| Crystal | System | Functional | Remark | ¹⁷O quadrupolar coupling constant C_Q [MHz] |
|---|---|---|---|---|
| indium gallium oxide (amorphous, 1 In per 2 Ga) | O atom (bonded to 1 In and 3 Ga; 3.99 Å from the defect) at an O vacancy holding one H (charge +1; as H on metal; the missing O was bonded to 1 In and 2 Ga; nearest metals Ga at 1.8 Å, Ga at 1.9 Å, In at 2.1 Å, Ga at 3.0 Å and Ga at 3.3 Å) | LAK on r²SCAN geometries | such values missed their lab check; a learned potential made the glass | 2.37 |
| amorphous In-Ga-Zn-O (In:Ga:Zn = 2:3:1) | O atom (bonded to 2 In and 1 Zn; 2.99 Å from the defect) at interstitial H (charge +1; as a hydroxyl; nearest metals Ga at 2.3 Å, Zn at 2.5 Å, In at 2.6 Å, Ga at 3.0 Å and In at 3.2 Å) | HSE06 on r²SCAN geometries | such values missed their lab check; a learned potential made the glass | 4.78 |
| gallium zinc oxide (amorphous, 1 Ga per 1 Zn) | O atom (bonded to 1 Ga and 3 Zn at 1.82 to 2.13 Å), defect-free, melt-quenched sample 6 | LAK on r²SCAN geometries | such values missed their lab check; a learned potential made the glass | 2.97 |